Compound, Symmetry, Theory, Remark, net magnetization [μB per atom]
Ti2Mo, No. 139, r2SCAN, the magnetic order is undecided, 0.29